First-principles data

Calculations on Ti3MoCo2Si2Ge (Imm2) with HSE12 yield a calculated band gap of 0.00 eV. With r2SCAN+rVV10, we obtain for monoclinic NbSTe (Cm) (at 3 GPa) a calculated band gap of 0.00 eV. With PBEsol+DMFT, we obtain for tetragonal RuRhNi3Al5 (P4mm) a calculated band gap of 0.00 eV. With HSE06, we obtain for tetragonal Sc2Pd2Pb (P4/mbm) (under biaxial strain of -3% in the (110) plane) a calculated band gap of 0.00 eV. Calculations on monoclinic W3Se3S2Te (Cm) with HSE06+D3(BJ) yield a calculated band gap of 1.26 eV. Calculations on SrBaBi (I4/mmm) with r2SCAN yield a calculated band gap of 0.00 eV. With HSE06, we obtain for L10 FePt (P4/mmm) a calculated band gap of 0.00 eV. With HSE06, we obtain for MnNF (Pmn21) a calculated band gap of 1.31 eV. With HISS, we obtain for hexagonal Au2Bi3 (P63/mmc) a calculated band gap of 0.00 eV. Calculations on hexagonal ZnIn2S4 (P-3m1) with vdW-DF yield a calculated band gap of 0.49 eV. In experiments on ZnIn2S4 (phase not stated), the band gap is 2.99 eV (single crystal, 91 K). Calculations on TiTaPt2AlCu3 (Pmm2) with HSE06 yield a calculated band gap of 0.00 eV. Calculations on orthorhombic W3TiS6Te2 (Imm2) with HSE06+D3(BJ) yield a calculated band gap of 0.00 eV. Calculations on hexagonal KYbSe2 (P63/mmc) with ωB97X (remark: 4f levels left out) yield a calculated band gap of 7.35 eV. With WC, we obtain for orthorhombic K6O2ClBr (Cmmm) a calculated band gap of 1.09 eV. Calculations on rhombohedral Ag2TeBr6 (R-3) (R3 chemical order, 33% hetero-pairs) with HSE06+D3(BJ) yield a calculated band gap of 0.00 eV. Calculations on triclinic C20H16Cl4Cu4N4 (P-1) with HSE06+D3(BJ) yield a calculated band gap of 2.66 eV.